Simulation summary

- non-crystalline HfO2 with 6.7 surface OH groups per square nanometer, trimethylindium adsorbed on a full inhibitor layer of (dimethylamino)trimethylsilane (bound by SiMe3(NMe2) + H* → SiC3H9* + C2H7N; 2.5 per nm²), supercell area of 1.19 nm²: rev-vdW-DF2//r2SCAN+rVV10 (remark: not checked against measurements; one patch of a glass that a learned potential made) molecular adsorption energy, E(surface + molecule) − E(surface) − E(molecule) -0.34 eV
- TiN (100), bare, bis(cyclopentadienyl)nickel adsorbed on a full inhibitor layer of butanethiol (bound by BuSH → C4H9S* + ½ H2; 5.6 per nm²), supercell area of 1.78 nm²: rev-vdW-DF2//r2SCAN+rVV10 (remark: not checked against measurements; the reference layer relaxed to a lower form) molecular adsorption energy, E(surface + molecule) − E(surface) − E(molecule) -0.35 eV